DFT results

LiUO3 in R3c, (11-20) surface, 8.1 Å film | r2SCAN | ionisation energy 4.26 eV
ordered Hf0.6Zr0.4S0.4Se1.6 in Cm, monoclinic, ultrathin sheet, 2 monolayers | LDA | ionisation energy 5.92 eV
CaMnF6 in C2/m, monoclinic, (1 0 0) slab, 7.8 Å thick | r2SCAN | ionisation energy 9.19 eV
GeSi5 in R32, rhombohedral, (0001) slab, d_slab = 12.7 Å, hydrogen termination | r2SCAN | ionisation energy 4.60 eV
CaMg5P4 in P-3m1, (11-20) surface, 4.2 Å film | PBEsol | ionisation energy 4.50 eV
titanium trisulfide, ultrathin sheet | HSE06 | ionisation energy 5.77 eV
BaLaNO in Pca21, orthorhombic, (1 0 0) slab, 11.1 Å thick | HSE06 | ionisation energy 2.40 eV
InAlBP3 in P3m1, (11-20) surface, 7.4 Å film | PBEsol | ionisation energy 5.29 eV
Ba2AuSb in Fm-3m, cubic, (1 1 0) slab, 11.5 Å thick | HISS | ionisation energy 3.29 eV
TlInF3 in I4/mmm, tetragonal, (1 0 0) slab, 8.6 Å thick | r2SCAN | ionisation energy 5.82 eV
CuC4N2H4Cl2, ultrathin sheet | SCAN+rVV10 | ionisation energy 6.05 eV
ordered In0.2Al0.8Sb in I-4m2, tetragonal, (1 0 0) slab, 4.4 Å thick | HISS+SOC | ionisation energy 5.53 eV
CaInBr3, (010) film, about 14 Å thick, with Tl for the outermost In | r2SCAN | ionisation energy 5.55 eV
Hf2PtS3Se3 in Cm, monoclinic, ultrathin sheet, 2 monolayers | rVV10 (remark: doubtful) | ionisation energy 5.80 eV
Cs2SrSn2Se4 in C2/m, monoclinic, (0 1 0) slab, 4.2 Å thick | PBEsol (remark: doubtful: the cells may differ in a second way, such as a distortion that only some of them made, so their differences needn't come from the stated change) | ionisation energy 4.31 eV
SnPt3S8, neutral Pt-on-S antisite (site 1 of 4) in a sheet, 36-atom cell | HSE06 (remark: doubtful) | ionisation energy 6.82 eV
ordered PtSe1.5Te0.5 in C2/m, monoclinic, ultrathin sheet, 2 monolayers | r2SCAN | ionisation energy 4.89 eV
gold(I) iodide in C2/m, monoclinic, ultrathin sheet, 4 monolayers | r2SCAN+D3(BJ) | ionisation energy 4.83 eV
ZrS2IBr in P-1, triclinic, ultrathin sheet, 2 monolayers | rev-vdW-DF2 | ionisation energy 6.20 eV
TiS2I2, vanadium on the titanium site in a sheet, substitution level 1/8 | HSE06 | ionisation energy 6.43 eV
Cs2SnCl3Br in I4mm, tetragonal, (1 0 0) slab, 11.0 Å thick | PBEsol+D3 | ionisation energy 4.63 eV
Zn2GeTe4 in I-42m, tetragonal, (1 0 1) slab, 10.6 Å thick | HSE06 | ionisation energy 5.71 eV
Sn3S4Se2, sheet | PBEsol | ionisation energy 6.15 eV
MgMnF4 in C2/c, (110) surface, 9.2 Å film | WC | ionisation energy 5.34 eV